Computed values

## K₂MgSb in P4/nmm
r2SCAN meta-GGA results
difference in %R between polarizations (λ = 555 nm): 1 points

## La6Mg2P3S4 in R-3m
r²SCAN+rVV10 results
difference in %R between polarizations (λ = 555 nm): 2 points

## Sc₂₀Zr₇N₂₆ in R3̄m
r2SCAN meta-GGA results
difference in %R between polarizations (λ = 555 nm): 0 points

## Tb₃PS₂ in Immm, wavelength: 555, thickness: 200
DFT (PBEsol) results
difference in %R between polarizations (λ = 555 nm): 2 points

## Ba₂MgBi₂F₂ in P4/nmm
r²SCAN+rVV10 results
difference in %R between polarizations (λ = 555 nm): 10 points

## Na4Sn2P2Cl3 in R-3m
r2SCAN meta-GGA results
difference in %R between polarizations (λ = 555 nm): 3 points

## Ti2O2N in C2/c
r2SCAN meta-GGA results
difference in %R between polarizations (λ = 555 nm): 17 points